First-principles data

Crystal  Space group  Case  Method  Remark  Result
Li2HgGeS2Te2  C2  -  LC-ωPBE  -  calculated band gap 6.58 eV
CoNiTa  P63/mmc, hexagonal  -  WC  -  density of states within about 0.2 eV of the Fermi level 0.762 states/eV per atom
AlCo2IrPt2  P4mm, tetragonal  -  PBEsol  -  net moment 0.57 μB/atom
TiZrGe  Ima2  -  r²SCAN+D3(BJ)  -  energy of formation -0.70 eV/atom
Ge5Sn  P3m1, trigonal  -  HSE06  -  volume 24.9 Å³/atom
CdMg2O4Zn  R3m, rhombohedral  -  PBEsol+D3(BJ)  -  hole mass (harmonic mean over directions) 1.141 m_e
cubic perovskite yttrium orthoaluminate  -  -  PBEsol  -  lowest optical phonon at the zone centre (negative if imaginary) -83.92 cm⁻¹
Al2PtRu3Ti2  I-4m2, tetragonal  -  PBEsol  -  energy of formation -0.88 eV/atom
Au5NiSn6  R-3, rhombohedral  -  PBEsol  -  density of states within about 0.4 eV of the Fermi level 0.383 states/eV per atom; highest zone-centre vibration of the computed cell 191.7 cm⁻¹
Cs2PdSe2  Immm, orthorhombic  -  RPA@r²SCAN  -  energy of formation -1.08 eV/atom
YZr2N3  I4/mmm  +0.5% biaxial strain in the (001) plane  r2SCAN  without LO-TO splitting  top optical phonon 503 cm-1
YAlSe3  P3m1  -  r²SCAN+D3(BJ)  -  energy of formation -1.54 eV/atom
Ru2Si2Sr  I4/mmm, tetragonal  -  r2SCAN  -  energy of formation -0.74 eV/atom
AlAs5Ga2In2  I-4m2, tetragonal  -  PBEsol  -  volume 24.8 Å³/atom
Ge4Nb3TiZr4  I-42m, tetragonal  -  PBEsol  -  energy of formation -0.77 eV/atom
H2SSeY2  P-3m1, trigonal  -  r2SCAN  -  hole mass (harmonic mean over directions) 0.261 m_e